We ran HSE06 hybrid DFT on a carbon vacancy adjacent to antisite silicon on the carbon sublattice in 4H-SiC (C(k) and C(k) sites, total magnetization 1 μ_B (q = -1) and 0 μ_B (q = -2)) (remark: the same atoms are lower as another defect; it has rearranged away from the named sites; such energies were too low in their lab check) and found that its vertical defect-to-conduction-band transition energy, initial charge -2 is 0.88 eV and its vertical emission energy for radiative hole capture at charge state -2 is 2.26 eV.